formula	space group	case	functional	remark	result
anatase titanium dioxide	I41/amd	Ti-site C (C_Ti), in the growth that favours it most, with chemical potentials relative to the elements of -1.89 eV for C and -7.8 eV for Ti	r²SCAN with HSE06 band edges	not checked against measurements	E_form at the VBM (q = +4) -2.58 eV; E_form at the VBM (q = +3) -1.83 eV; E_form at the VBM (q = +1) 1.07 eV; E_form at the VBM (q = 0) 1.92 eV; midgap formation energy 1.92 eV
interface between NaCl-type TiC(001) and fcc Cu(111)	-	listed from the bottom up, matched at 3:5 surface cells, strained by up to 1.3%, each crystal's close-packed rows turned from the last one's by 14°	r2SCAN meta-GGA	an idealized interface	interlayer spacing (between the lower TiC and the upper Cu) 1.96 Å; shortest C–Cu distance across the interface between the lower TiC and upper Cu slabs 1.94 Å; shortest Ti–Cu distance across the interface between the lower TiC and upper Cu slabs 2.74 Å
ligand-exchange pathway from NbI5 + AlCl3 to NbClI4 + AlCl2I in the gas phase	-	-	r²SCAN-D4//ωB97X-D3(BJ)	not checked against measurements	Δ_rH(298 K) 0.2 kJ mol⁻¹
gaseous RhCp(C2H4)(CO)⁻	-	doublet, anion of: carbonyl(cyclopentadienyl)(ethylene)rhodium	ωB97X-D3(BJ)	-	Hirshfeld spin population on the ethylene ligand 0.03; unpaired spin population on the carbon monoxide ligand from Hirshfeld analysis 0.29
AlCl3 adsorbed on a free monolayer of WSe2	-	coverage 0.66 per nm², intact	r²SCAN+rVV10	-	adsorbate charge state from Bader charge analysis (net charge, electron gain negative) -0.03 e; change in vacuum level on adsorption 0.65 eV
O2_i molecule in a-In-Ga-Zn-O at an In:Ga:Zn atomic ratio of 2:1:2	-	at a site beside a void where it rests at charge 0 as a triplet O2 molecule, with O bonded to no metal, and O bonded to no metal, Fermi level at the conduction band minimum, against O2 gas	HSE06 (relaxed in HSE06)	a learned potential made the glass; not checked against measurements, and a related check on crystals missed; without dispersion; one site in one model	E^f (q = 0) 0.38 eV; E^f (q = -1) 0.09 eV; E^f (q = -2) 0.24 eV
otherwise H-covered 4H-SiC(000-1)	-	reaction H(g) + CH3* → CH2* + H2(g) (abstraction by a radical) at a surface C atom, a neighbouring C bears H, 0.98 nm² cell	r²SCAN+rVV10	-	change in activation energy on including ZPE, with the adsorbed state as the initial state -0.08 eV; zero-point energy correction to the transition-state energy relative to the separated reactants -0.06 eV; ZPE shift of the initial-state adsorption energy (before reaction) 0.03 eV; change in zero-point energy from the separated reactants to the separated products -0.12 eV
scandium-doped wurtzite AlN (16.7% of cation sites)	-	(0001) film at +1% biaxial strain, one quasi-random Al40Sc8N48 cell, lowest unconstrained path found for polarization reversal in 48 formula units	r²SCAN+rVV10	-	average volume per cation in the transition-state structure 22.38 Å3; axial ratio c/a of the saddle-point configuration 1.560; theoretical energy band gap (at the transition state) 3.9 eV
gaseous RuH2Cl⁺	-	quintet, rearranged, cation of: chlorodihydridoruthenium	r²SCAN-D4//ωB97X-D3(BJ)	the singlet is spin-contaminated, so the true gap may differ much; a ground state's spin is unsure	electronic energy of the S = 0 state relative to the S = 2 state 0.48 eV
interstitial N at the Si-terminated CoSi2(111) ∥ Ta-terminated WC-prototype TaN(0001) coincidence interface	-	most stable interstitial site, one solute atom per 0.86 nm², matched at 7:12 surface cells, rotated by 10.9°, TaN strained by -2.2% and -2.2%	r2SCAN meta-GGA	not checked against measurements; an idealized interface, with no sites tried inside the TaN	E_seg relative to a bulk CoSi2 interstitial site (negative = bound) -2.54 eV
clean p(2×2)-reconstructed Ge(100) surface with asymmetric dimers	-	reaction GeCl4 → GeCl3* + Cl*, 1.28 nm² cell	rev-vdW-DF2//r²SCAN+rVV10	r2SCAN+rVV10 missed its lab check on barriers; a lower path may exist	ΔE‡ (from the adsorbed state) 0.20 eV; transition-state energy referenced to the reactants at infinite separation -0.22 eV
the gas-phase dissociation MoEtCl3⁻ → MoCl3⁻ + C2H5	-	-	ωB97M-V//ωB97X-D3(BJ)	not checked against measurements	ΔE_diss(0 K) 2.01 eV
clean Si(100)-p(2×2) with asymmetric dimers	-	etch step SOCl2(g) → Cl (on 1 Si) + SOCl (on 1 Si) (SOCl2 breaking its S-Cl bond), 1.18 nm² cell	r²SCAN+rVV10	not checked against measurements	adsorption energy of the pre-reaction complex (negative if exothermic) -1.35 eV; reaction energy ΔE_r (product relative to isolated reactants) -2.99 eV; reaction energy from separated reactants to product at the most favorable site found -3.33 eV
Rh6Sn4B	P63/mmc	r2SCAN structure	r²SCAN + SOC + Boltzmann transport with a constant mean free path	the same calculation in r2SCAN missed its lab check; a component's sign depends on the scattering that is assumed; so anisotropic that a polycrystal's value can lie far from the mean	ordinary R_H (B ∥ a, B → 0, 295 K) 9.03 ×10⁻¹⁰ m³/C; R_H (ordinary, B → 0, B ∥ c, T = 295 K, negative if electron-like) 2.26 ×10⁻¹⁰ m³/C; orientationally averaged weak-field ordinary Hall coefficient at 295 K 6.77 ×10⁻¹⁰ m³/C
*H2O + *Cl → *HCl + *OH over Mo/N-terminated β-phase Mo2N(001)	-	-	RPBE//rev-vdW-DF2	a lower minimum lies just before the saddle; the top lies below the separated reactants or products	activation energy E_a (reference: reactants adsorbed separately) 1.22 eV
OSG (SiCOH) with two methyl groups per three Si atoms (modeled as Si27C18O45H54)	-	reaction Si-O + NH3 → Si-NH2 + H-O of one molecule with one Si-O bond, at one 1.64 Å bond picked for a low transition state, with the attacked Si bonded to 3 O and 1 C, and the leaving O to 2 Si at an angle of 130° to the bond	r²SCAN+rVV10	this method missed its lab check on reaction energies; the glass is a bond-switching model	ΔE_rxn (vs. free molecule + empty glass, negative = favourable) 0.17 eV
(In, Nb) co-doped monoclinic HfO2 (P21/c) with 12.5% In and 12.5% Nb on the cation sites	-	stress-free, one quasi-random Hf24In4Nb4O64 cell	DFT (PBEsol)	not checked against measurements	shortest pseudocubic lattice parameter 5.093 Å; intermediate pseudocubic lattice parameter 5.173 Å; longest pseudocubic lattice parameter 5.271 Å
α-cristobalite SiO2(101) with 4.9 single silanols per nm²	-	band of the N-H stretch of NH bonded to Hf and N (one mode per cell) at the reacting site after the step O-HfCl3* + N2H4 → O-HfCl2(NHNH2)* + HCl (earlier: HfCl4 binds at O-H and loses Cl as HCl), 1.6 nm² cell	DFT (PBEsol)	the product may have lower forms	mean length of the bonds involved in the stretch 1.025 Å
HCOO/Ru(10-15)	-	-	r²SCAN+rVV10//rev-vdW-DF2	the same calculation in rev-vdW-DF2 missed its lab check	E_form (ref. H2O(g), CH4(g), H2(g)) 0.09 eV
GaN(0001) surface with 3/4 ML OH and 1/4 ML H2O atop Ga, after substitution of F for 2.9 OH per nm²	-	removal of one surface atom as GaF3(g), 1.05 nm² cell	rev-vdW-DF2//r²SCAN+rVV10	not checked against measurements; an upper bound; the polar slab has an unscreened field; the starting surface has a lower form	energy required for removal at the least strongly held site found, any ligands being taken from the surface 6.92 eV
titanium nitride	Fm-3m	B in an interstitial position (B_i), most stable site, B next to 3 N and 1 Ti, B taken from B2H6 with release of H2	r2SCAN meta-GGA	not checked against measurements	solution energy E_sol excluding zero-point energy 5.47 eV; ZPE-corrected solution energy 5.18 eV
amorphous InGaZnO4 of low density (4.75 g/cm³)	-	O atom (bonded to 1 Ga and 2 Zn; 2.93 Å from the defect) at interstitial H (charge -1; as a hydroxyl; nearest metals Zn at 2.5 Å, Zn at 2.5 Å, Zn at 3.2 Å, Ga at 3.6 Å and In at 3.6 Å)	LAK on r²SCAN geometries	such values missed their lab check; a learned potential made the glass; metals trap two of the electrons, and in HSE06 such forms are almost never as stable as charge +1	NQCC C_Q for ¹⁷O 5.14 MHz
bixbyite indium oxide	-	In-site Mn (Mn_In), charge 0, spin 2, on the In site with 6 O at a mean 2.19 Å, about C2 symmetry, nucleus: In with 6 O at 2.13 to 2.28 Å, 3.77 Å from the atom with the most spin, mean of 2 alike	DD-PBE0 on HSE06 geometries	-	quadrupolar coupling constant C_Q of ¹¹⁵In 173 MHz; site spin magnetisation (Voronoi-cell integration) 0.002 electrons
amorphous Ta2O5 with 4.7 OH per nm²	-	reaction pyridine → C5H5N(H)* (in which the surface's O-H bond parts, with what it took from the surface in brackets), 1.27 nm² cell, gas at 10 Pa	transition-state theory on r²SCAN+rVV10	this method missed its lab check on sticking probabilities; from a constrained structure, not a true saddle; one patch of a glass that a learned potential made; the slab has a lower form; with estimated vibrations	Arrhenius activation energy at 250 °C, relative to the adsorbed state 0.29 eV; log10 of the forward prefactor in s⁻¹ at 250 °C, with the adsorbed state as the initial state 12.4; log10[k(250 °C)/s⁻¹] for the adsorbed precursor state reacting 9.6; log10 of the forward rate per site in s⁻¹ at 250 °C, ignoring the reverse reaction 4.4
clean RuAl(110) surface	-	surface Ru atom (bonded to H, 6 Al and 4 Ru, and to C of the adsorbate; 0.1 Å above the adsorbate-free surface's top heavy atom) beside intact adsorbed C2H4, coverage 1.00 per nm²	r²SCAN ΔSCF on r²SCAN+rVV10 geometries	its lab check passed, but had no case like this; its calibration, in a metal, may not carry over	binding energy E_b of the ruthenium 3d5/2 level with respect to the Fermi energy after calibration to one experimental line 278.70 eV
amorphous Si3N4 surface with 4.3 NH2 nm⁻² and 4.3 NH nm⁻²	-	reaction Mo(PhEt)2 → Mo(PhEt)* + PhEt (Mo(PhEt)2 = bis(ethylbenzene)molybdenum), 1.16 nm² cell	rev-vdW-DF2//r²SCAN+rVV10	not checked against measurements; a structure isn't fully relaxed; its edge-sharing tetrahedra may be unusually reactive; one patch of a glass that a learned potential made; the slab has a lower form	overall reaction energy, separated reactants to separated products 1.06 eV
a-In–Ga–Zn–O with cation ratio In:Ga:Zn = 1:2:1	-	Zn atom (bonded to 4 O; to 5 O without the defect; 3.63 Å from the defect) at an O vacancy holding two H (charge +2; as one H on metal and a hydroxyl; the missing O was bonded to 1 In, 2 Ga and 1 Zn; nearest metals Ga at 1.7 Å, Ga at 2.2 Å, In at 2.4 Å, Zn at 2.5 Å and Zn at 3.6 Å)	r2SCAN meta-GGA	such values missed their lab check; a learned potential made the glass; the sign means little, as η is near 1	electric quadrupole interaction constant C_Q(⁶⁷Zn) 31.3 MHz; asymmetry parameter η of the electric field gradient tensor 0.95
breakup of the free AlH(SH)⁻ ion into separated AlH and SH⁻ fragments	-	-	ωB97M-V//ωB97X-D3(BJ)	not checked against measurements	ΔE_diss(0 K) 1.81 eV
gas-phase reaction CH3NHCHCH2 → CH3NCHCH2 + H	-	-	a collision-limit estimate on CCSD(T)//PBE0-D3(BJ) with Lindemann falloff	not checked against measurements	upper bound on the rate constant as log10(k/s⁻¹), 300 °C, 100 Pa N2 -16.1
ordered Hf0.5Zr0.5O2	Pc	Hf-site Cu (Cu_Hf), net spin 3 μB at charge +2 and 4 μB at charge +1, in a metastable form at charge +2	HISS	the same atoms are lower as another defect; may be a broken-symmetry spin state; one charge is never the lowest (negative U); the spin is unsure; such values missed their lab check	emission FWHM at 0 K for electron capture in charge state +2 0.55 eV
free-standing (011) slab of polar orthorhombic (Pca21) HfO2 with 7 cation layers	-	polar axis c, bare	r²SCAN+rVV10	not checked against measurements; it may have no barrier to the lower form; only metastable	separation of cation layers 1 and 2 (layer 1 at the face with positive polarization charge) 1.347 Å; separation of cation layers 2 and 3 (layer 1 at the face with positive polarization charge) 2.017 Å; separation of cation layers 3 and 4 (layer 1 at the face with positive polarization charge) 1.754 Å; separation of cation layers 4 and 5 (layer 1 at the face with positive polarization charge) 1.743 Å; separation of cation layers 5 and 6 (layer 1 at the face with positive polarization charge) 1.935 Å; separation of cation layers 6 and 7 (layer 1 at the face with positive polarization charge) 1.499 Å
a Ga dangling bond (backed by three N) near the interface of SiO2 on the polar faces of GaN	-	0.7 Å into the GaN from interface 1, the Ga face, (0001), of GaN against SiO2, total charge 0, reaction: Ga• + H2O → Ga-OH + H	HSE06 hybrid DFT	one path at one site in one model; the dangling bond's spin starts on another atom; the released atom ends up bonded, not free; more than one step, with one saddle converged; not checked against measurements	E_a,fwd 1.90 eV